Simulation summary

tetragonal Sc₃PdNi₂ in P4/mmm was studied in r²SCAN+rVV10, where its E_f equals -0.63 eV/atom.
Within HSE06 hybrid DFT, monoclinic Pb₃HgSSe₃ in Pm (fixed Cd₃HgSSe₃ cell) is found to have a computed lowest direct bandgap of 1.025 eV and a median energy of optical transitions of 3.987 eV.